amorphous In-Ga mixed oxide with a molar In-to-Ga ratio of 1:1, Ga atom (bonded to 3 O and 1 H; to 4 O without the defect; 1.75 Å from the defect) at an O vacancy holding two H (charge +2; as one H on metal and a hydroxyl; the missing O was bonded to 3 Ga; nearest metals Ga at 1.9 Å, Ga at 2.0 Å, Ga at 2.4 Å, In at 3.3 Å and Ga at 3.3 Å) | DFT-r2SCAN (remark: not checked against measurements; a learned potential made the glass; without the cell's charged background, about 0.2 eV higher per unit of positive charge; with the core hole its sign may differ) | initial-state Ga 1s core-level binding energy shift relative to the Ga average in the defect-free film 0.67 eV | initial-state Ga 1s core-level shift (CLS) from the same atom's binding energy in the pristine structure 0.76 eV
amorphous In-Ga-Zn oxide (In:Ga:Zn = 2:1:3), Ga atom (bonded to 4 O; 3.72 Å from the defect) at an O vacancy (charge +2; the missing O was bonded to 3 In and 1 Zn; nearest metals In at 2.3 Å, In at 2.3 Å, In at 2.4 Å, Zn at 2.8 Å and Zn at 3.3 Å) | DFT-r2SCAN (remark: not checked against measurements; a learned potential made the glass; without the cell's charged background, about 0.2 eV higher per unit of positive charge; with the core hole its sign may differ) | initial-state Ga 1s core-level binding energy shift relative to the Ga average in the defect-free film 0.09 eV | initial-state Ga 1s core-level shift (CLS) from the same atom's binding energy in the pristine structure 0.09 eV
amorphous Ga2O3, Ga atom (with a share of the trapped electrons; neighbours O at 1.88, 1.97, 2.08 and 2.08 Å; nearest metal Ga at 2.54 Å; 1.65 Å from the defect) at an O vacancy (charge 0; the missing O was bonded to 3 Ga; nearest metals Ga at 1.4 Å, Ga at 1.7 Å, Ga at 2.3 Å, Ga at 3.0 Å and Ga at 3.6 Å) | DFT-r2SCAN (remark: not checked against measurements; a learned potential made the glass; with the core hole its sign may differ) | initial-state Ga 1s core-level binding energy shift relative to the Ga average in the defect-free film -0.12 eV | initial-state Ga 1s core-level shift (CLS) from the same atom's binding energy in the pristine structure 0.16 eV
amorphous In-Ga-Zn-O (In:Ga:Zn = 2:3:1), Ga atom (bonded to 4 O; 3.50 Å from the defect) at interstitial H (charge -1; as a hydroxyl; nearest metals In at 2.3 Å, Ga at 2.5 Å, Ga at 2.6 Å, Ga at 2.7 Å and Zn at 3.0 Å) | DFT-r2SCAN (remark: not checked against measurements; a learned potential made the glass; metals trap two of the electrons, and in HSE06 such forms are almost never as stable as charge +1; includes a lasting rearrangement of the glass; without the cell's charged background, about 0.2 eV higher per unit of positive charge; with the core hole its sign may differ) | initial-state Ga 1s core-level binding energy shift relative to the Ga average in the defect-free film -0.20 eV | initial-state Ga 1s core-level shift (CLS) from the same atom's binding energy in the pristine structure -0.18 eV
amorphous Ga-Zn mixed oxide with a molar Ga-to-Zn ratio of 1:1, Ga atom (with a share of the trapped electrons; neighbours O at 1.90, 1.91 and 2.09 Å; nearest metal Zn at 2.52 Å; 1.62 Å from the defect) at an O vacancy (charge 0; the missing O was bonded to 2 Ga and 1 Zn; nearest metals Zn at 1.5 Å, Ga at 1.6 Å, Ga at 2.5 Å, Zn at 3.0 Å and Ga at 3.3 Å) | DFT-r2SCAN (remark: not checked against measurements; a learned potential made the glass; with the core hole its sign may differ) | initial-state Ga 1s core-level binding energy shift relative to the Ga average in the defect-free film 0.22 eV | initial-state Ga 1s core-level shift (CLS) from the same atom's binding energy in the pristine structure -0.39 eV
amorphous In-Ga-Zn oxide (In:Ga:Zn = 1:1:4), Ga atom (bonded to 4 O; 3.15 Å from the defect) at interstitial H (charge -1; as H on metal; nearest metals Zn at 1.6 Å, Zn at 1.8 Å, Zn at 2.7 Å, Zn at 3.0 Å and Ga at 3.1 Å) | DFT-r2SCAN (remark: not checked against measurements; a learned potential made the glass; usually not the lowest form at this charge; without the cell's charged background, about 0.2 eV higher per unit of positive charge; with the core hole its sign may differ) | initial-state Ga 1s core-level binding energy shift relative to the Ga average in the defect-free film -0.21 eV | initial-state Ga 1s core-level shift (CLS) from the same atom's binding energy in the pristine structure 0.06 eV
amorphous In-Ga mixed oxide with a molar In-to-Ga ratio of 1:2, Ga atom (bonded to 4 O; 3.89 Å from the defect) at interstitial H (charge +1; as a hydroxyl; nearest metals Ga at 2.3 Å, In at 2.6 Å, In at 2.6 Å, Ga at 2.7 Å and Ga at 2.7 Å) | DFT-r2SCAN (remark: not checked against measurements; a learned potential made the glass; without the cell's charged background, about 0.2 eV higher per unit of positive charge; with the core hole its sign may differ) | initial-state Ga 1s core-level binding energy shift relative to the Ga average in the defect-free film 0.20 eV | initial-state Ga 1s core-level shift (CLS) from the same atom's binding energy in the pristine structure 0.01 eV
amorphous In-Ga-Zn-O (In:Ga:Zn = 1:4:1), Ga atom (bonded to 5 O; to 4 O without the defect; 3.59 Å from the defect) at an O vacancy holding one H (charge +1; as H on metal; the missing O was bonded to 1 In, 1 Ga and 1 Zn; nearest metals Ga at 1.9 Å, In at 2.2 Å, Zn at 2.2 Å, Ga at 3.4 Å and Ga at 3.6 Å) | DFT-r2SCAN (remark: not checked against measurements; a learned potential made the glass; without the cell's charged background, about 0.2 eV higher per unit of positive charge; with the core hole its sign may differ) | initial-state Ga 1s core-level binding energy shift relative to the Ga average in the defect-free film 0.54 eV | initial-state Ga 1s core-level shift (CLS) from the same atom's binding energy in the pristine structure 0.30 eV
amorphous Ga-Zn mixed oxide with a molar Ga-to-Zn ratio of 2:1, Ga atom (bonded to 4 O; 2.81 Å from the defect) at an O vacancy (charge +2; the missing O was bonded to 2 Ga and 1 Zn; nearest metals Zn at 2.4 Å, Ga at 2.5 Å, Ga at 2.8 Å, Ga at 2.9 Å and Zn at 3.3 Å) | DFT-r2SCAN (remark: not checked against measurements; a learned potential made the glass; without the cell's charged background, about 0.2 eV higher per unit of positive charge; with the core hole its sign may differ) | initial-state Ga 1s core-level binding energy shift relative to the Ga average in the defect-free film 0.07 eV | initial-state Ga 1s core-level shift (CLS) from the same atom's binding energy in the pristine structure 0.03 eV
amorphous In-Ga oxide (In:Ga = 1:5), Ga atom (bonded to 4 O; 3.63 Å from the defect) at interstitial H (charge -1; as a hydroxyl; nearest metals Ga at 2.2 Å, Ga at 2.3 Å, In at 2.7 Å, Ga at 3.3 Å and Ga at 3.6 Å) | DFT-r2SCAN (remark: not checked against measurements; a learned potential made the glass; the structure isn't a minimum in HSE06; it may ionize in a larger cell; metals trap two of the electrons, and in HSE06 such forms are almost never as stable as charge +1; without the cell's charged background, about 0.2 eV higher per unit of positive charge; with the core hole its sign may differ) | initial-state Ga 1s core-level binding energy shift relative to the Ga average in the defect-free film 0.22 eV | initial-state Ga 1s core-level shift (CLS) from the same atom's binding energy in the pristine structure 0.04 eV
amorphous In-Ga-Zn-O (In:Ga:Zn = 4:1:1), Ga atom (bonded to 4 O; 3.06 Å from the defect) at interstitial H (charge -1; as a hydroxyl; nearest metals In at 2.6 Å, In at 2.6 Å, In at 2.7 Å, Ga at 3.1 Å and In at 3.1 Å) | DFT-r2SCAN (remark: not checked against measurements; a learned potential made the glass; metals trap two of the electrons, and in HSE06 such forms are almost never as stable as charge +1; includes a lasting rearrangement of the glass; without the cell's charged background, about 0.2 eV higher per unit of positive charge; with the core hole its sign may differ) | initial-state Ga 1s core-level binding energy shift relative to the Ga average in the defect-free film 0.20 eV | initial-state Ga 1s core-level shift (CLS) from the same atom's binding energy in the pristine structure 0.07 eV
amorphous In-Ga-Zn-O (In:Ga:Zn = 5:1:6), Ga atom (bonded to 4 O; 3.25 Å from the defect) at an O vacancy with one H 2.7 Å away (charge -1; as H on metal; the missing O was bonded to 2 In and 2 Zn; the metals nearest to the vacant site are In at 1.7 Å, Zn at 1.9 Å, In at 2.0 Å, Zn at 2.7 Å and Ga at 3.6 Å) | DFT-r2SCAN (remark: not checked against measurements; a learned potential made the glass; it may ionize in a larger cell; metals trap two of the electrons, and in HSE06 such forms are almost never as stable as charge +1; without the cell's charged background, about 0.2 eV higher per unit of positive charge; with the core hole its sign may differ) | initial-state Ga 1s core-level binding energy shift relative to the Ga average in the defect-free film 0.26 eV | initial-state Ga 1s core-level shift (CLS) from the same atom's binding energy in the pristine structure -0.13 eV
amorphous Ga-Zn mixed oxide with a molar Ga-to-Zn ratio of 1:2, Ga atom (bonded to 4 O; 2.57 Å from the defect) at an O vacancy holding two H (charge +2; as one H on metal and a hydroxyl; the missing O was bonded to 1 Ga and 3 Zn; nearest metals Ga at 1.7 Å, Zn at 2.3 Å, Zn at 2.8 Å, Zn at 3.0 Å and Zn at 3.4 Å) | DFT-r2SCAN (remark: not checked against measurements; a learned potential made the glass; without the cell's charged background, about 0.2 eV higher per unit of positive charge; with the core hole its sign may differ) | initial-state Ga 1s core-level binding energy shift relative to the Ga average in the defect-free film 0.03 eV | initial-state Ga 1s core-level shift (CLS) from the same atom's binding energy in the pristine structure 0.57 eV
amorphous In-Ga mixed oxide with a molar In-to-Ga ratio of 2:1, Ga atom (bonded to 4 O; 3.91 Å from the defect) at interstitial H (charge -1; as H on metal; nearest metals In at 1.8 Å, In at 2.0 Å, In at 2.1 Å, Ga at 3.2 Å and In at 3.5 Å) | DFT-r2SCAN (remark: not checked against measurements; a learned potential made the glass; usually not the lowest form at this charge; without the cell's charged background, about 0.2 eV higher per unit of positive charge; with the core hole its sign may differ) | initial-state Ga 1s core-level binding energy shift relative to the Ga average in the defect-free film 0.08 eV | initial-state Ga 1s core-level shift (CLS) from the same atom's binding energy in the pristine structure 0.05 eV
amorphous In-Ga-Zn-O (In:Ga:Zn = 1:3:6), Ga atom (neighbours O at 1.82, 1.83, 1.85 and 1.87 Å; nearest metal Zn at 3.05 Å), defect-free, melt-quenched sample 6 | DFT-r2SCAN (remark: not checked against measurements; a learned potential made the glass) | initial-state Ga 1s core-level binding energy shift relative to the Ga average in the defect-free film -0.30 eV
amorphous Ga-Zn mixed oxide with a molar Ga-to-Zn ratio of 1:5, Ga atom (bonded to 4 O; 3.43 Å from the defect) (the lower in shift of 2 such) at interstitial H (charge -1; as a hydroxyl; nearest metals Ga at 2.3 Å, Zn at 2.6 Å, Zn at 2.7 Å, Ga at 2.7 Å and Ga at 3.4 Å) | DFT-r2SCAN (remark: not checked against measurements; a learned potential made the glass; metals trap two of the electrons, and in HSE06 such forms are almost never as stable as charge +1; without the cell's charged background, about 0.2 eV higher per unit of positive charge; with the core hole its sign may differ) | initial-state Ga 1s core-level binding energy shift relative to the Ga average in the defect-free film -0.36 eV | initial-state Ga 1s core-level shift (CLS) from the same atom's binding energy in the pristine structure -0.06 eV
amorphous Ga-Zn mixed oxide with a molar Ga-to-Zn ratio of 5:1, Ga atom (bonded to 4 O; 2.09 Å from the defect) at an O vacancy with one H 4.0 Å away (charge +1; as H on metal; the missing O was bonded to 3 Ga; the metals nearest to the vacant site are Ga at 1.7 Å, Ga at 2.1 Å, Ga at 2.4 Å, Ga at 3.0 Å and Ga at 3.4 Å) | DFT-r2SCAN (remark: not checked against measurements; a learned potential made the glass; includes a lasting rearrangement of the glass; without the cell's charged background, about 0.2 eV higher per unit of positive charge; with the core hole its sign may differ) | initial-state Ga 1s core-level binding energy shift relative to the Ga average in the defect-free film 0.71 eV | initial-state Ga 1s core-level shift (CLS) from the same atom's binding energy in the pristine structure 0.89 eV
amorphous InGaZnO4 of low density (5.24 g/cm³), Ga atom (with a share of the trapped electrons; neighbours O at 1.88, 1.89 and 1.93 Å; nearest metal Ga at 2.56 Å; 1.48 Å from the defect) at an O vacancy with one H 2.8 Å away (charge -1; as H on metal; the missing O was bonded to 2 Ga and 2 Zn; the metals nearest to the vacant site are Ga at 1.5 Å, Ga at 1.6 Å, Zn at 2.5 Å, Zn at 2.8 Å and Ga at 3.6 Å) | DFT-r2SCAN (remark: not checked against measurements; a learned potential made the glass; metals trap two of the electrons, and in HSE06 such forms are almost never as stable as charge +1; without the cell's charged background, about 0.2 eV higher per unit of positive charge; with the core hole its sign may differ) | initial-state Ga 1s core-level binding energy shift relative to the Ga average in the defect-free film -0.03 eV | initial-state Ga 1s core-level shift (CLS) from the same atom's binding energy in the pristine structure -0.02 eV
amorphous In-Ga-Zn oxide (In:Ga:Zn = 3:1:1), Ga atom (bonded to 5 O; 3.94 Å from the defect) at an O vacancy holding one H (charge -1; as H on metal; the missing O was bonded to 2 In and 2 Zn; nearest metals Zn at 1.9 Å, In at 2.2 Å, In at 2.3 Å, Zn at 2.3 Å and Zn at 3.0 Å) | DFT-r2SCAN (remark: not checked against measurements; a learned potential made the glass; it may ionize in a larger cell; metals trap two of the electrons, and in HSE06 such forms are almost never as stable as charge +1; without the cell's charged background, about 0.2 eV higher per unit of positive charge; with the core hole its sign may differ) | initial-state Ga 1s core-level binding energy shift relative to the Ga average in the defect-free film -0.12 eV | initial-state Ga 1s core-level shift (CLS) from the same atom's binding energy in the pristine structure 0.13 eV
amorphous In-Ga-Zn-O (In:Ga:Zn = 1:1:2), Ga atom (neighbours O at 1.79, 1.85, 1.86 and 1.90 Å; nearest metal In at 2.99 Å; 2.53 Å from the defect) at interstitial H (charge +1; as a hydroxyl; nearest metals Ga at 2.5 Å, In at 2.7 Å, Zn at 2.7 Å, Zn at 2.7 Å and Zn at 2.9 Å) | DFT-r2SCAN (remark: not checked against measurements; a learned potential made the glass; without the cell's charged background, about 0.2 eV higher per unit of positive charge; with the core hole its sign may differ) | initial-state Ga 1s core-level binding energy shift relative to the Ga average in the defect-free film 0.41 eV | initial-state Ga 1s core-level shift (CLS) from the same atom's binding energy in the pristine structure 0.41 eV